Simulation summary

Compound, Method, Remark, Change in the slab's magnetic moment [μB]
Co substituting for one Ir atom at a depth of 2.2 Å in Ir(111), rev-vdW-DF2, "its moment differs between functionals, so its structure may too", 2.1